{"formula": "TiN(111) covered by a complete O layer continuing the N sublattice, with H on one third of the O atoms", "case": "reaction C5H13O2Si* + H2O → C5H14O3Si + H* at a full inhibitor layer of trimethoxy(propyl)silane (bound by Si(nPr)(OMe)3 + H* → SiC5H13O2* + CH4O; 1.8 per nm²), cell footprint 1.62 nm²", "xc": "optB88-vdW//r2SCAN+rVV10", "remark": "r2SCAN+rVV10 missed its lab check on layers' densities and losses; other bonds change too", "activation barrier from the adsorbed state [eV]": 2.56, "ΔETS (vs. separated reactants) [eV]": 1.85, "final-state energy with products adsorbed, relative to reactants at infinite separation [eV]": -0.12, "reaction energy between isolated reactants and isolated products [eV]": 1.47, "gaseous product desorption energy [eV]": 1.59}
{"formula": "amorphous HfO2 with 6.7 OH per nm²", "case": "reaction C3H3N2* + H* → imidazole at a full inhibitor layer of imidazole (bound by imidazole + OH* → C3H3N2* + H2O; 3.3 per nm²), 1.19 nm² cell", "xc": "optB88-vdW//r2SCAN+rVV10", "remark": "r2SCAN+rVV10 missed its lab check on layers' densities and losses; one patch of a glass that a learned potential made", "activation energy barrier [eV]": 0.12}
{"formula": "α-cristobalite SiO2(101) (Si-H coverage 4.9 nm⁻²)", "case": "reaction Si-H* + Ru(PhEt)(Et-chd) → Si-Ru(Et-chd)(PhEt·H)* (Ru(PhEt)(Et-chd) = (1-ethyl-1,4-cyclohexadiene)(ethylbenzene)ruthenium), cell footprint 1.63 nm²", "xc": "r2SCAN+rVV10", "remark": "this method missed its lab check on barriers; a lower path may exist", "activation barrier from the adsorbed state [eV]": 1.44, "ΔETS (vs. separated reactants) [eV]": 0.81, "largest local barrier along the path, from an on-path minimum [eV]": 1.64}
{"formula": "clean W(110)", "case": "reaction C4H7O* + H2O → C4H8O + OH* at a full inhibitor layer of butanoic acid (bound by nPrCOOH → C4H7O* + O* + ½ H2; 4.0 per nm²), cell footprint 1.48 nm²", "xc": "rev-vdW-DF2//r2SCAN+rVV10", "remark": "r2SCAN+rVV10 missed its lab check on layers' densities and losses", "activation barrier from the adsorbed state [eV]": 0.44, "ΔETS (vs. separated reactants) [eV]": 0.06, "final-state energy with products adsorbed, relative to reactants at infinite separation [eV]": -1.06, "reaction energy between isolated reactants and isolated products [eV]": 0.77, "gaseous product desorption energy [eV]": 1.83}